Computed values

Ga1 Ni2 Zr2 in P4/mbm / r²SCAN / abs. cross section per particle volume (small sphere in water, 400–700 nm): 12 μm²/μm³ / abs. cross section per particle volume (small sphere in water, 700–1350 nm): 4.5 μm²/μm³